DFT results

HSE run on Ga dangling bond (backed by two As and one O) with an added Br near the Al2O3/cation-terminated In0.5Ga0.5As(001) interface, 0.4 Å from interface 1 into the In0.5Ga0.5As, whose upper (001) face is cation-terminated and abuts Al2O3 (remark: one site in one model; the site was built around H, so may be tight; a lower structure may be missing; not checked against measurements) finished: passivation reaction energy (negative if exothermic) exchanging atoms with Br2 molecules (Fermi level at mid-gap of In0.5Ga0.5As) = -1.58 eV, passivation reaction energy (negative if exothermic) from HBr, releasing 1/2 H2 (Fermi level at mid-gap of In0.5Ga0.5As) = -1.04 eV